First-principles data

| Formula | Space group | System | Functional | Remark | Average electron effective mass [m_0] |
|---|---|---|---|---|---|
| Rb2ZnGe | Cmcm | - | r²SCAN | - | 0.35 |
| GaSe2 | P-1, #2 | 2D sheet, thickness 1 layer | HSE06+D3 | - | 0.31 |
| InTaO3 | C2/m, #12 | - | HISS | - | 0.60 |
| WMoSSe3 | Pm, #6 | 2D sheet, N = 2 layers | rev-vdW-DF2 | doubtful | 0.65 |
| In3Al2P5 | Cm, #8 | - | GGA-PBEsol | doubtful: two programs disagree under PBEsol | 0.12 |
| MnRhCl6 | C2, #5 | 2D sheet, thickness 1 layer | rev-vdW-DF2 | doubtful: the gap is so narrow that the bands may be inverted | 5.74 |
| CaIn2Te3S | C2 | - | GGA-PBEsol | - | 0.28 |
| LiTl2GaF6 | P-3m1, #164 | - | HSEsol | - | 0.55 |
| Pb6STe5 | P-3m1, #164 | - | r²SCAN | doubtful | 0.19 |
| InAlGa2P3Sb | Pm, #6 | - | HSE | - | 0.16 |
| tin sesquioxide | C2/m, #12 | 2D sheet, thickness 1 layer | rVV10 | - | 0.85 |
| phosphonium bromide | P4/nmm, #129 | 2D sheet, thickness 1 layer | GLLB-SC | - | 1.14 |